r2SCAN+rVV10 run on LiFeTe2 (I-42d) finished: net magnetic moment = 0.00 μB/atom
r2SCAN meta-GGA run on potassium cobalt sulfide (K3CoS3) (C2/m, monoclinic) finished: net magnetic moment = 0.00 μB/atom